First-principles data

Q: What does RPBE give for oxygen grain boundary diffusion in fcc iridium at the Σ9 (114)[11̄0] symmetric tilt GB (remark: the same calculation in r2SCAN missed its lab check)?
A: The energy of substitutional O relative to the lowest-energy O configuration there is 0.00 eV and the E(O_i) − E(most stable O state there) is 0.28 eV.

Q: What does PBEsol give for grain boundary diffusion of O in bcc Ta along the Σ3(111)[11̄0] symmetric tilt boundary (remark: the same calculation in r2SCAN missed its lab check)?
A: The energy of substitutional O relative to the lowest-energy O configuration there is 0.55 eV and the E(O_i) − E(most stable O state there) is 0.00 eV.

Q: What does PBEsol give for O interface diffusion at the W(110) ∥ TiN(111) CSL interface (N termination) (coincidence-site match of 14:13 surface cells, θ = 0.8°, TiN strain 0.8%, -2.2%) (remark: the same calculation in r2SCAN missed its lab check; an idealized interface)?
A: The energy of substitutional O relative to the lowest-energy O configuration there is 0.18 eV and the E(O_i) − E(most stable O state there) is 0.00 eV.

Q: What does RPBE give for O diffusion along the coincidence interface of Mo(110) with TiN(001) (matched at 12:10 surface cells, rotated by 26.2°, TiN strained by -1.9% and -4.1%) (remark: the same calculation in r2SCAN missed its lab check; an idealized interface)?
A: The energy of substitutional O relative to the lowest-energy O configuration there is 0.77 eV and the E(O_i) − E(most stable O state there) is 0.00 eV.